Simulation summary

a single Ru adatom at an A step (with a square microfacet), with Ge in every third site of its edge, of Ru(0001) was studied in transition-state theory on r2SCAN+rVV10 with PBEsol's prefactor (remark: this method missed its lab check on barriers; functionals disagree on its spin; the slab's magnetism may be an artefact; the added element's arrangement is assumed), where its ledge-diffusion hop rate per path along the step bottom at 25 °C equals 3.2e-10 s⁻¹, its ledge-diffusion hop rate per path along the step bottom at 100 °C equals 9.1e-06 s⁻¹, its ledge-diffusion hop rate per path along the step bottom at 250 °C equals 1.1 s⁻¹ and its ledge-diffusion hop rate per path along the step bottom at 400 °C equals 710 s⁻¹.

Within HSE06-D3(BJ)//r2SCAN+rVV10 with a ωB97M-V cluster correction, the etch step (*Si)(*SiH)SiF2 + HF(g) + HF(g) → (*SiH)SiF3 + *SiH + HF(g) (HF breaking the Si-Si back bond, with a second HF as the proton's relay; once the site has reacted with 1 HF) on Si(110), with one H on each top Si atom (1.25 nm² cell) (remark: r2SCAN+rVV10 missed its lab check on barriers; a higher saddle may lie on the way) is found to have an activation energy E_a with respect to the adsorbed reactant state of 1.55 eV, a TS energy relative to isolated reactants of 0.93 eV and a reverse activation energy from an intermediate of 3.18 eV.

Within RPBE, Ir(111) with 25% of its top-layer atoms replaced by Sn (remark: the added element's arrangement is assumed) is found to have a workfunction of 4.55 eV.

Within LC-ωPBE-D3(BJ)/SMD//B3LYP-D4, the aqueous Sc(OH)2(H2O)-OSc(OH)2(H2O) + HF reaction (Sc–O cleavage, Sc2O3 cluster model) (3 additional explicit water molecules, 1 M etchant, alternative to the lowest pathway found, incoming group binds to the metal first) (remark: this method missed its lab check; the metal has fewer neighbors than in many solids, so may react far more easily than its film; the metal may hold too few waters; ωB97M-V's barriers on metals are below measured ones; forms with a further bridge, which can be much lower, were left out) is found to have an overall free-energy barrier ΔG‡ (25 °C, largest climb from the reactants or any earlier minimum) of 51.7 kJ/mol.

An ordered monolayer of the amine C18H39N (R-NH2 → RNH2*, R = octadecyl) on bare Cu(111) surface was studied in BEEF-vdW on rev-vdW-DF2 geometries (remark: this kind of calculation missed its lab check), where its coverage Γ of lowest E per molecule (tested at 3.64, 4.55 and 5.21) equals 4.55 molecules/nm².

Within r²SCAN, an O atom (bonded to 2 In and 2 Zn; 2.84 Å from the defect) at interstitial H (charge -1; as H on metal; nearest metals Zn at 1.7 Å, In at 2.0 Å, In at 2.6 Å, Zn at 3.0 Å and Ga at 3.1 Å) in amorphous In-Ga-Zn-O (In:Ga:Zn = 5:1:6) (remark: not checked against measurements; a learned potential made the glass; usually not the lowest form at this charge; without the cell's charged background, about 0.2 eV higher per unit of positive charge; with the core hole its sign may differ) is found to have an initial-state O 1s core-level shift (CLS) from the mean O binding energy in the defect-free film of -0.07 eV and an initial-state oxygen 1s core-electron binding energy minus that of the same atom without the defect of -0.13 eV.

Within r2SCAN with semicore states, an In atom (bonded to 6 O at 2.07 to 2.27 Å) in amorphous In-Zn oxide (In:Zn = 5:1) (defect-free, quenched sample 2) (remark: such values missed their lab check, which had only other elements; a learned potential made the glass) is found to have a C_Q (e²qQ/h) of ¹¹⁵In of -214 MHz.

An O atom (bonded to 4 In; to 3 In without the defect; 3.02 Å from the defect) at an O vacancy (charge 0; the missing O was bonded to 2 In and 1 Ga; nearest metals In at 1.6 Å, In at 1.8 Å, In at 2.7 Å, Ga at 2.8 Å and Ga at 3.4 Å) in amorphous In-Ga-Zn-O (In:Ga:Zn = 2:1:1) was studied in HSE06 on r2SCAN geometries (remark: such values missed their lab check; a learned potential made the glass; the sign means little, as η is near 1), where its NQCC C_Q for ¹⁷O equals 1.86 MHz.

the Mg + Kr system (two neutral atoms in free space) (best candidate found for the electronic ground state) was studied in scalar-relativistic r2SCAN, where its HOMO eigenvalue at an interatomic distance of 0.5 Å equals -2.52 eV, its HOMO eigenvalue at an interatomic distance of 0.6 Å equals -1.40 eV, its HOMO eigenvalue at an interatomic distance of 0.7 Å equals -1.90 eV, its HOMO eigenvalue at an interatomic distance of 0.8 Å equals -3.10 eV, its HOMO eigenvalue at an interatomic distance of 0.9 Å equals -3.19 eV and its HOMO eigenvalue at an interatomic distance of 1 Å equals -3.31 eV.

aniline adsorbed on bare Ge(100), with buckled dimers (p(2×2)) (coverage 0.78 per nm², intact) was studied in HSE06-D3//r2SCAN+rVV10 (remark: the same calculation in r2SCAN+rVV10 missed its lab check), where its adsorbate binding energy E_b (more negative = stronger binding) equals -1.42 eV.

Within r²SCAN, a C vacancy near the interface of SiO2 on 4H-SiC(11-20) (in 4H-SiC, 3.8 Å from interface 2, site coordinated by 4 Si) (remark: one site in one model; shallow levels aren't counted; includes a wider rearrangement of the stack; the carrier is trapped on other atoms nearby) is found to have a stable charge state in the p-type limit (E_F at the top of the 4H-SiC valence band) of 2 e and a stable charge state at the CBM of 4H-SiC of -2 e.

Fluorine replacing oxygen complexed with a magnesium monovacancy in cubic magnesium oxide (Fm-3m) (defect charge of -1) was studied in r²SCAN, where its Mg Bader charge averaged over 4 atoms located 2.4 Å from the center of the defect equals 1.67 e, its O Bader charge averaged over 4 atoms located 2.5 Å from the center of the defect equals -1.64 e, its atoms-in-molecules (AIM) charge of one magnesium atom 3.2 Å from the defect's center equals 1.67 e, its atoms-in-molecules (AIM) charge of one oxygen atom 3.3 Å from the defect's center equals -1.64 e, its O Bader charge averaged over 4 atoms located 3.7 Å from the center of the defect equals -1.67 e and its atoms-in-molecules (AIM) charge of one magnesium atom 3.7 Å from the defect's center equals 1.67 e.

Within r2SCAN on r2SCAN+rVV10 geometries, a Si atom (bonded to 3 H and N, and to O of the surface) of intact adsorbed trisilylamine on bare, unpassivated amorphous InGaZnO4 (coverage 0.86 × 10¹⁴ cm⁻²) (remark: one small patch, and a learned potential made the glass; at best metastable, as a reacted form is lower) is found to have an atoms-in-molecules (AIM) charge on Si in the ground state of 2.82 e, a Bader charge on core-ionised Si, counting the hole's positive charge of 2.13 e and an increase in the adsorbate's Bader electron population with the core hole (an overestimate of the charge transfer) of 0.36.

A full inhibitor layer of hexamethyldisilazane (bound by SiMe3(NHSiMe3) + H* → SiC3H9* + SiC3H11N) on a-HfO2 slab with 6.7 surface OH per nm² (in-plane cell area 1.19 nm², areal density of 2.5 molecules/nm²) was studied in ωB97M-V//r2SCAN+rVV10 (remark: r2SCAN+rVV10 missed its lab check on layers' densities and losses; one patch of a glass that a learned potential made; this layer may not form), where its mean per-molecule reaction energy (ΔE) equals -0.77 eV and its adsorption reaction energy of the weakest-bound molecule in the layer (negative = exothermic) equals -0.62 eV.

gaseous WF5 was studied in ωB97M-V//ωB97X-D3(BJ), where its multiplicity of the most stable spin state equals 2.

Within transition-state theory on r2SCAN+rVV10, bis(ethylcyclopentadienyl)ruthenium adsorbed on a full inhibitor layer of pyridine (bound by pyridine → C5H4N* + ½ H2; 4.5 per nm²) on clean (100)-oriented TiN surface (A = 1.78 nm², P = 10 Pa) (remark: not checked against measurements; with estimated vibrations) is found to have a log₁₀ of the equilibrium fractional surface coverage of the undissociated molecule at 250 °C, reactions excluded of -8.4.

The band of the Ga-O stretch of OH bonded to Ga (one mode per cell) at the reacting site after the step H2O(g) → OH* + H* (at an adatom and the nearest rest atom (bare Ga and bare Ga)) on clean GaN(0001)-2×2 with Ga adatoms (1.0 nm² cell) was studied in r2SCAN+rVV10 (remark: the product may have lower forms), where its bond length averaged over the stretching bonds equals 1.819 Å and its interatomic force constant along the bond axis, from the Cartesian Hessian equals 17.2 eV/Å².

cubic lanthanum hexaboride (Pm-3m) (after r2SCAN structural relaxation) was studied in HSE06, where its resistivity–mean free path product, constant-λ approximation equals 15.2 ×10⁻¹⁶ Ω m².

The reaction SiCl2(g) + CH3* → CH2(SiHCl2)* (insertion in a surface bond) at a surface Si atom on otherwise H-covered 4H-SiC(0001) (neighbouring Si site occupied by H, cell area 0.98 nm²) was studied in rev-vdW-DF2//r2SCAN+rVV10 (remark: not checked against measurements), where its energy barrier measured from the adsorbed state equals 1.98 eV, its E_TS relative to separated reactants equals 1.63 eV, its activation energy of the reverse reaction equals 2.94 eV and its effective energy barrier (largest climb from any state to any later state on the path) equals 1.98 eV.

Within HSE06, nickel replacing boron in c-boron nitride (remark: less sure for a partly filled d or f shell; the host's gap may be too narrow; this method missed its lab check) is found to have an ε(+/0) − E_v of 0.16 eV, an E_c − ε(+/0) of 5.63 eV, an ε(0/−) − E_v of 2.74 eV, an E_c − ε(0/−) of 3.05 eV, an ε(−/2−) − E_v of 5.12 eV and an E_c − ε(−/2−) of 0.67 eV.

A Zn atom (neighbours O at 1.90, 1.91 and 2.01 Å; nearest metal Ga at 2.84 Å; 1.97 Å from the defect) at an O vacancy (charge +1; the missing O was bonded to 1 Ga and 2 Zn; nearest metals Ga at 1.8 Å, Zn at 2.0 Å, Zn at 2.4 Å, Zn at 3.5 Å and Zn at 3.7 Å) in amorphous In-Ga-Zn-O (In:Ga:Zn = 1:1:2) was studied in LAK on r2SCAN geometries (remark: a learned potential made the glass; this form is never the stable one in HSE06), where its s-orbital spin population in the atom's PAW sphere equals 0.015 electrons, its p component of the local spin magnetization in the PAW sphere equals 0.031 electrons and its d contribution to the atomic spin moment inside the PAW sphere equals 0.021 electrons.

Si-terminated MnP-type RhSi(011) with an adlayer of CH3O (axes b < a < c) (surface cell area 1.58 nm²) was studied in RPBE//rev-vdW-DF2 (remark: not checked against measurements; the surface itself rearranges; may be far too high, as forms that rebuild the surface were set aside), where its mean formation energy per adsorbate at 10.7 per nm², referenced to CH4(g), H2O(g) and H2(g) equals 1.50 eV, its mean formation energy per adsorbate at 11.4 per nm², referenced to CH4(g), H2O(g) and H2(g) equals 1.57 eV and its mean formation energy per adsorbate at 12.0 per nm², referenced to CH4(g), H2O(g) and H2(g) equals 1.85 eV.

Randomly placed Si vacancies in ZrSi (Cmcm) (6.2 per 100 lattice sites, or 12% of the Si sites) was studied in PBEsol, where its RMS atomic displacement from lattice sites equals 0.05 Å and its largest principal strain against the perfect crystal at equal volume (in any cell, uncertain by up to 2 points) equals 0.7 %.

An interstitial aluminum atom in zinc-blende gallium arsenide (F-43m) (q = +3, defect density 1×10²⁰ cm⁻³, RTA at 300 K, without phonon-carrier scattering) was studied in PBEsol (partly with r2SCAN force constants) + T-matrix and Boltzmann transport (remark: the same calculation in r2SCAN missed its lab check on dopants that give free carriers; the defect's scattering is probably a little low), where its vibrational frequency below which modes carry 50% of the phonon heat flux equals 1.2 THz and its phonon MFP at 50% thermal conductivity accumulation equals 380 nm.

The reaction O-H* + RuO4 → O-RuO3(OH)* at a full inhibitor layer of (dimethylamino)trimethylsilane (bound by SiMe3(NMe2) + H* → SiC3H9* + C2H7N; 2.8 per nm²), less one molecule per cell, on amorphous SiO2 with 4.1 OH per nm² (1.45 nm² cell) was studied in r2SCAN+rVV10 (remark: one patch of a glass that a learned potential made; the slab has a lower form), where its Bader atomic charge of the H atom taking part in the reaction, at the transition state equals 0.66 e and its Bader atomic charge of the Ru atom taking part in the reaction, at the transition state equals 2.44 e.

Within scalar-relativistic CCSD(T), the Zr + Ag system (two neutral atoms in free space) (spin treatment: unrestricted, state: lowest found) (remark: unlike r2SCAN's) is found to have a net unpaired electron count at an internuclear distance of 0.4 Å of 1, a net unpaired electron count at an internuclear distance of 0.45 Å of 3, a net unpaired electron count at an internuclear distance of 0.5 Å of 5 and a net unpaired electron count at an internuclear distance of 0.6 Å of 3.

Within r²SCAN, orthorhombic SnPd (Pnma) (r2SCAN-relaxed structure, b < a < c) is found to have an areal ballistic conductance for transport normal to the (111) plane of 0.470 ×10¹⁵ S/m².

Within rev-vdW-DF2//r2SCAN+rVV10, the removal of one surface atom as SiBr4(g) on initially bare Si0.5Ge0.5(100), with buckled dimers (p(2×2)), after adsorbing 9.8 Br per nm² (1.23 nm² surface cell) (remark: not checked against measurements; a rebuilt layer, which a real surface needn't reach; an upper bound; one random arrangement of the alloy) is found to have an energy required for removal at the least strongly held site found, any ligands being taken from the surface of 0.46 eV.

Within PBEsol, wurtzite Al0.67Sc0.33N with Si on 12.5% of the cation sites and compensating vacancies on 4.17% of the cation sites (stress-free, one quasi-random Al24Sc16Si6N48 cell) is found to have a longitudinal sound velocity v_33^D of 8.51 km/s.

Within r2SCAN+rVV10, the reaction HfCp(NMe2)3 → C11H22HfN3* + H* (by C-H scission; HfCp(NMe2)3 = (cyclopentadienyl)tris(dimethylamido)hafnium) at a full inhibitor layer of benzotriazole (bound by benzotriazole → C6H5N3*; 2.0 per nm²), less one molecule per cell, on bare W(110) (1.48 nm² cell) is found to have a Bader atomic charge of the W atom taking part in the reaction, at the transition state of 0.22 e, a Bader atomic charge of the C atom taking part in the reaction, at the transition state of -0.46 e and a Bader atomic charge of the H atom taking part in the reaction, at the transition state of -0.12 e.

the Si + Tl system (two neutral atoms in free space) (head-on approach along the lowest potential curve found, at the stated c.m. energy) was studied in scalar-relativistic PBE0 (remark: not checked against measurements), where its turning-point distance for a collision energy of 300 eV equals 0.831 Å, its turning-point distance for a collision energy of 1000 eV equals 0.587 Å and its turning-point distance for a collision energy of 3000 eV equals 0.4089 Å.

Within rev-vdW-DF2, Ni_Mo in the outermost atomic layer of Mo(110) (remark: this method missed its lab check on pure metals) is found to have a Ni-for-Mo replacement energy (reference states: ferromagnetic solid for Ni, elemental solid for Mo) of -0.04 eV and a segregation energy relative to the equivalent site 4.4 Å below the surface (negative if this site is favored) of -0.88 eV.